Calculated properties

With r2SCAN, we obtain for AlGeO3 (P-31m) an electron effective mass for density of states calculations of 0.44 mₑ, an effective density of states for electrons at T = 300 K of 7.4e+18 cm^-3, a CB1–CB2 separation of 2.15 eV, a mh of 0.78 mₑ, a hole DOS effective mass of 1.0 mₑ and an effective valence band density of states (300 K) of 2.6e+19 cm^-3.
Calculations on the Ba-Pd-Ag compound Ba3PdAg2 (Pnma) with r2SCAN yield a mean Bader basin volume V_Bader of Ba of 33.7 Å3, a mean Bader basin volume V_Bader of Pd of 30.3 Å3 and a mean Bader basin volume V_Bader of Ag of 40.3 Å3.
With HSE06, we obtain for TlBi2InO6 (R3) a calculated band-gap energy of 3.27 eV.
With r2SCAN, we obtain for the palladium indium antimonide Pd5In2Sb (I4/mmm) an atomic volume of 17.0 A^3/atom.
With r2SCAN, we obtain for La10Ge4N3 (I4/mmm) a bare plasma frequency ωpl of 3.00 eV, a Fermi velocity vF (rms) of 3.89 ×10⁵ m/s, a ρλ of 22.2 ×10⁻¹⁶ Ω m², a lowest free-carrier plasma energy of 1.97 eV, a maximum plasma frequency of 3.40 eV and a resistivity × MFP along the best axis of 17.9 ×10⁻¹⁶ Ω m².
With HSE06, we obtain for SrCu4P2 (R-3m) a calculated band-gap energy of 0.00 eV.
Calculations on the Y-Ag-Au-Al compound YAgAu2Al2 (P-3m1) with r2SCAN yield a bare plasma frequency ωpl of 5.67 eV, a Fermi velocity vF (rms) of 7.77 ×10⁵ m/s, a ρλ of 12.5 ×10⁻¹⁶ Ω m², a lowest free-carrier plasma energy of 4.41 eV, a maximum plasma frequency of 6.20 eV and a resistivity × MFP along the best axis of 11.0 ×10⁻¹⁶ Ω m².
Calculations on the lanthanum rhodium iridium selenide La4RhIrSe2 (P2/m) with r2SCAN+rVV10 yield an ε′(633 nm) of 10 and an imaginary relative permittivity (2nk) at 633 nm of 7.6.
With r2SCAN, we obtain for Sr2V(PO4)3 (C2/c) a V 3d orbital occupancy per atom of 2.9, an occupied V 3d band center relative to the valence band maximum of -4.43 eV, a P 3p orbital occupancy per atom of 1.1, an occupied P 3p band center relative to the valence band maximum of -4.80 eV, an O 2p orbital occupancy per atom of 5.0 and an occupied O 2p band center relative to the valence band maximum of -2.79 eV.
Calculations on La2Mn2Si2N (C2/m) with r2SCAN yield a dNN(Mn–N) of 1.93 Å, a dNN(Mn–Si) of 2.52 Å and a dNN(La–N) of 2.68 Å.
Calculations on CaAgMgF6 (P42nm) with r2SCAN yield a mean net atomic charge of Ag from Bader analysis of 1.30 e, a mean net atomic charge of Ca from Bader analysis of 1.69 e, a mean net atomic charge of Mg from Bader analysis of 1.80 e and a mean net atomic charge of F from Bader analysis of -0.80 e.
With r2SCAN shifted to the HSE06 gap, we obtain for Cs2RbCdH5 (I4/mcm) a static index of refraction (electronic only) of 1.74, an optical dielectric constant of 3.02, a RI at 589 nm of 1.79, an optical anisotropy Δn in the long-wavelength limit of 0.014, a birefringence at 589 nm of 0.019 and an Abbe number Vd of 20.